Computed values

TaGeC2 [P63mc], (10-10) surface, 14.1 Å film
functional: PBE
mean density of states in a window of roughly ±0.2 eV centred on E_F: 0.232 states/eV per atom

AlYIn2N4 [P3m1, no. 156]
functional: PBEsol
lattice parameter a: 3.487 angstrom
lattice parameter c: 11.21 angstrom
volumetric mass density: 5.645 g/cm³
average nearest-neighbour interatomic distance: 2.068 angstrom
average nearest-neighbor distance around Al (CN = 4): 2.027 angstrom

TaHf2S2Se4 [Cm, no. 8], 2D form, layer number N = 1
functional: r²SCAN+rVV10
mean density of states in a window of roughly ±0.2 eV centred on E_F: 0.301 states/eV per atom

Al4Se3S [P3m1, no. 156]
functional: PBE+rVV10L+U
theoretical max. energy gap near E_F: 1.181 eV
theoretical highest occupied to lowest unoccupied eigenvalue gap: 1.181 eV

BaPbSr2HF7 [Pm, no. 6]
functional: SevenNet-0 (machine-learned potential)
ΔH_f: -3.11 eV/atom

MoOS [Cmmm, no. 65], (100) facet, d_slab = 13.8 Å
functional: PBE
workfunction: 4.89 eV

ilmenite FeTiO3 [R-3, no. 148]
functional: PBEsol
lattice parameter a: 5.020 angstrom
lattice parameter c: 13.86 angstrom
measured: a = 5.083, c = 14.04 Å (ilmenite)

Sn3MgO4 [I4mm, no. 107]
functional: HSE06@PBE
theoretical minimum direct band gap: 2.551 eV

InF3 [R-3c, no. 167], (11-20) facet, d_slab = 10.8 Å
functional: PBEsol
valence band maximum below the vacuum level: 9.62 eV

SiSn [P63mc]
functional: PBE
volume per atom: 27.8 A^3/atom

CdZn3Te4 [P-43m, no. 215]
functional: PBEsol
volume per atom: 29.2 A^3/atom

chalcopyrite InAgSe2 [I-42d, no. 122], neutral silver monovacancy, 32-atom supercell, elemental reference states
functional: PBE+D3(BJ)
remark: doubtful: it includes the strain energy of another functional's geometry
defect formation enthalpy ΔH_f: 0.73 eV

hexagonal MoP, (11-20) facet, d_slab = 8.0 Å
functional: PBEsol
mean density of states in a window of roughly ±0.2 eV centred on E_F: 0.919 states/eV per atom

AlGa5N6 [R3, no. 146]
functional: r²SCANh
theoretical max. energy gap near E_F: 3.235 eV
theoretical highest occupied to lowest unoccupied eigenvalue gap: 3.235 eV

Ga3InO6 [R3, no. 146], neutral oxygen monovacancy (site 2 of 2), 40-atom simulation cell
functional: PBE
theoretical max. energy gap near E_F: 1.489 eV
theoretical highest occupied to lowest unoccupied eigenvalue gap: 1.489 eV
measured: (In0.25Ga0.75)2O3 (alloy): band gap 4.55 eV (film)

Be3P2 [Ia-3, no. 206], aluminum replacing beryllium, site fraction 1/24
functional: r²SCAN
remark: doubtful
substitutional energy: 1.30 eV

Sn2Mg4SiGeN8 [P1, no. 1]
functional: PBEsol
ΔH_mix relative to Mg2SnGeN4 (Pc) and Mg2SnSiN4 (Pc): 1.883 meV atom⁻¹

pseudobrookite-type Ti2MgO5, (001) facet, d_slab = 10.1 Å
functional: PBE
average nearest-neighbour interatomic distance: 1.852 angstrom
z_max − z_min of the slab's atomic positions: 9.075 angstrom
shortest interatomic distance: 1.685 angstrom

MoWB4 [R3m, no. 160], neutral tungsten antisite on the molybdenum site, 24-atom simulation cell
functional: r²SCAN
mean density of states in a window of roughly ±0.4 eV centred on E_F: 0.261 states/eV per atom

RuZrSr2O6 [P4/mmm, no. 123]
functional: WC
remark: doubtful: it includes the strain energy of another functional's geometry
ΔH_f: -2.74 eV/atom

fluorite-type MgF2 [Fm-3m]
functional: PBEsol
average high-frequency dielectric constant: 2.121
static refractive index n(0) averaged over directions: 1.456
optical anisotropy Δn (n_e − n_o): 0.000
measured: MgF2 (P42/mnm): size of the birefringence 0.012 (single crystal, at 589.3 nm); MgF2 (rutile, P42/mnm): electronic permittivity 1.9; MgF2 (tetragonal, P42/mnm): refractive index 1.38 (anisotropic)

TaNbC [P3m1], (11-20) surface, 6.2 Å film
functional: r²SCAN
average nearest-neighbour interatomic distance: 2.110 angstrom
z_max − z_min of the slab's atomic positions: 4.583 angstrom
shortest interatomic distance: 2.076 angstrom

V2CSi [R-3m, no. 166], nitrogen replacing carbon, 25% N substitution
functional: PBEsol
lattice parameter a: 2.859 angstrom
lattice parameter c: 18.98 angstrom
mean distance between the dopant and its 6 nearest neighbours: 1.976 angstrom
atomic volume change ΔΩ/Ω_0: -0.509 %

Ge3Si [P-4m2], (100) surface, 5.9 Å film, hydrogen-capped
functional: HSE03
theoretical band-gap energy: 1.98 eV